Simulation summary

hybrid DFT (HSE06) predicts that monoclinic LaHS2 (P2_1/m) (-3% axial strain in the [100] direction) has a theoretical band gap of 3.38 eV.
HSE06+D3(BJ) gives trigonal HfPt4Se9Te (P3m1) (+2.4% (0001) biaxial strain, out-of-plane dimension fixed) a theoretical band gap of 0.00 eV.
LC-ωPBE gives tetragonal GaAl2BN4 (I-42m) (at p = 3 GPa) a theoretical band gap of 9.51 eV.
DFT (PBEsol) gives hexagonal NaBeN (P6_3/mmc) a theoretical band gap of 0.99 eV.
DD-r2SCANH predicts that monoclinic Ba2SrCaO4 (P2/m) (under +5.4% shear between [100] and [010]) has a theoretical band gap of 4.81 eV.
hybrid DFT (HSE06) predicts that triclinic CuPbAsO4 (P-1) (+0.75% (001) biaxial strain) (remark: doubtful: a label or description may not fit the structure that was computed) has a theoretical band gap of 3.28 eV.
HISS predicts that PbSn3Te3Se (Amm2) has a theoretical band gap of 0.27 eV.
DFT (r2SCAN) predicts that ScBiAs2O8 (Pnc2) has a theoretical band gap of 3.64 eV.
mBEEF predicts that tetragonal HfNbIn (I4mm) has a theoretical band gap of 0.00 eV.
In the lab, unstrained MgO (rock-salt, Fm-3m) shows a band gap of 7.8 eV (approximate). hybrid DFT (HSE06) predicts that periclase (MgO) (+0.75% axial strain in the [111] direction) has a theoretical band gap of 6.55 eV.
SOGGA predicts that cubic Mg7Ga (Fm-3m) has a theoretical band gap of 0.00 eV.
evGW@r2SCAN predicts that trigonal Sb4Se4BrCl3 (P3m1) (-2.4% axial strain in the [1-100] direction) has a theoretical band gap of 1.65 eV.
B3PW91 predicts that Mg2SeTe (R-3m) (at 1 GPa) has a theoretical band gap of 1.64 eV.
hybrid DFT (HSE06) predicts that rhombohedral Ca2LaTaO6 (R-3) has a theoretical band gap of 5.33 eV.
HISS gives AgSbSn (Amm2) a theoretical band gap of 0.00 eV.
HSE12s predicts that tetragonal Zr3GeO8 (I-42m) (-2% (110) biaxial strain) has a theoretical band gap of 5.84 eV.